With HISS, we obtain for a single N-for-O substitution in a low-density model of amorphous InGaZnO4 at 4.75 g/cm³ (where the host O had one 1.80 Å bond to Ga and two bonds to Zn of 1.91 and 2.10 Å) (remark: a learned potential made the glass; not checked against measurements, and a related check on crystals missed; one site in one model) an incorporation energy of ½N2 into the O vacancy (initial charge 0, final charge -1, Fermi energy at the CBM, negative if exothermic) of 0.28 eV and an incorporation energy of ½N2 into the O vacancy (initial charge +2, final charge -1, Fermi energy at the CBM, negative if exothermic) of -2.44 eV.